DFT results

With rev-vdW-DF2, we obtain for Hg2SO4 (P2/c) a hole eff. mass (directional harmonic avg.) of 0.498 m_e.